First-principles data

| compound | symmetry | case | theory | remark | result | measured |
|---|---|---|---|---|---|---|
| ATS-type BPO4 at 470 K and 2 bar | - | 10% SF6 in N2 | Our DFT code (PBE-D4) | - | selectivity factor 214 | - |
| MgGa2GeO6 | R3 | (11-20) surface, against: GaAs | r2SCAN+rVV10 | - | ionisation energy I at the semilocal level 8.41 eV; χ (semilocal DFT) 4.62 eV | - |
| La6Sc3Ni6H | R-3 | treated as non-magnetic | r²SCAN | - | cell volume per atom 21.7 Å^3/atom | - |
| MoSe2, doped with 10^19.78 cm⁻³ Nb, grown at 1100 °C with anion share 0.7 | - | - | HSE06 with charged-cell correction | - | acceptor level measured from the valence-band edge 0.151 eV | - |
| GdOCl | R-3m | - | r²SCAN | - | cell volume per atom 20.7 Å^3/atom | - |
| Sn8IF31 | P4mm | - | optB86b-vdW | - | ΔEf -2.37 eV per atom | - |
| Ga3InSb4 at −0.8% strain | - | - | HSE with spin-orbit coupling, exact exchange interpolated by composition | - | valley offset ΔE from Γ to the lower of X and L 0.308 eV | - |
| GaTeBr | Pnnm | - | r2SCAN+D4 | - | ΔEf -0.68 eV per atom | - |
| GaAs containing 10^16.5 Be atoms/cm³, grown at 480 °C and anion richness 0.8 (0 = anion-poor, 1 = anion-rich) | - | - | VASP (PBEsol) | an upper limit | log₁₀ of the concentration of compensating charges in cm⁻³ 12 | - |
| Zr2Ru2PtGe2 | P-4m2 | - | r²SCAN | - | density ρ 9.84 g/cc; decomposition energy (negative if stable) 136 meV/atom; E_coh 6.07 eV per atom; electronic DOS g(EF) 0.46 per eV per atom | - |
| (110) Ni2Si surface | I4/mmm | treated as non-magnetic | GGA-PBE | - | γ_surf 1.32 J m-2 | - |
| (0001) BaPdHg surface | P6_3/mmc | - | r²SCAN | - | E_vac − EF 1.84 eV | - |
| LuOCl | R-3m | - | optB86b-vdW | - | net magnetic moment μ 0.00 μB/atom | - |
| CdSO4 | P6_222 | - | r²SCAN | - | density ρ 4.10 g/cc; E_coh 4.07 eV per atom | CdSO4 (Pmn21): density = 4.691 g/cm³ (given as specific gravity) |
| Pd3In3Ga4 | Im-3m | - | r2SCAN+rVV10 | - | density ρ 8.44 g/cc; decomposition energy (negative if stable) 13 meV/atom; E_coh 3.76 eV per atom; electronic DOS g(EF) 0.22 per eV per atom | - |
| K2SiAs2 | Ibam | - | r2SCAN+rVV10 | - | net magnetic moment μ 0.00 μB/atom | - |
| BaSrCaPt3 | Cmcm | - | r2SCAN+rVV10 | - | density ρ 8.76 g/cc; decomposition energy (negative if stable) 36 meV/atom; E_coh 4.97 eV per atom; electronic DOS g(EF) 0.33 per eV per atom | - |
| anduoite (RuAs2) | - | (110) facet | r2SCAN+rVV10 | - | γ_surf 1.84 J m-2 | - |
| ThNBr | P4/nmm | - | r²SCAN | - | calculated smallest valence-to-conduction band separation at the same k-point 3.26 eV | - |
| LuCCl | C2/m | - | r2SCAN+rVV10 | - | calculated band-gap energy 0.00 eV | - |
| Ag11As | C2/m | (001) surface | GGA-PBEsol | - | γ_surf 0.61 J m-2 | - |
| LaCoO3 | P2_1/m | element: O, temperature: 1200, vacancies: 2 | PET-MAD, by classical dynamics | perhaps an upper limit | log10 of the O tracer diffusion coefficient (or its upper bound) at 1200 K with 2% O vacancies, from MD with a universal interatomic potential -6.53 cm²/s | - |
| HoNi2Ge2 | I4/mmm | - | r²SCAN | - | ΔEf -0.71 eV per atom | - |
| Cs3LaAsO3(AsO4) | P3m1 | - | r²SCAN | - | density ρ 4.86 g/cc; E_coh 4.62 eV per atom | - |
| (010) Li2La2Ge3 surface | Cmcm | - | GGA-PBE | - | γ_surf 0.94 J m-2 | - |
| LiTm2AsS2 | P-3m1 | - | HSE | 4f moments left out | net magnetic moment μ 0.00 μB/atom | - |
| SrPb(BO3)2 | R-3 | - | r2SCAN+rVV10 | - | calculated band-gap energy 2.60 eV | - |
| K3Au3Sb2 | R-3m | - | HSE | - | calculated smallest valence-to-conduction band separation at the same k-point 1.42 eV | - |
| ZrCl2 | R-3m | - | HSE06+D3 | - | calculated band-gap energy 1.36 eV | - |
| Li2PbZnO4 | I-4m2 | - | r2SCAN+rVV10 | - | net magnetic moment μ 0.00 μB/atom | - |
| ordered In0.25Ga0.75N | P6_3mc | - | r²SCAN | - | net magnetic moment μ 0.00 μB/atom | - |
| HgAl2S4 | I-4 | - | r²SCAN | - | calculated band-gap energy 2.49 eV | - |